[transition-state theory on rev-vdW-DF2//r2SCAN+rVV10] amorphous SiO2 surface bearing 4.1 OH groups per nm², HfCl4 adsorbed on a full inhibitor layer of benzotriazole (bound by benzotriazole + OH* → C6H4N3* + H2O; 2.1 per nm²), surface cell area 1.45 nm² (remark: not checked against measurements; one patch of a glass that a learned potential made; the slab has a lower form; with estimated vibrations): Arrhenius activation energy of molecular desorption (250 °C) = 0.92 eV, log10 of the rate constant of molecular desorption in s⁻¹ (150 °C) = 6.4, log10 of the rate constant of molecular desorption in s⁻¹ (250 °C) = 8.5, log10 of the rate constant of molecular desorption in s⁻¹ (350 °C) = 9.9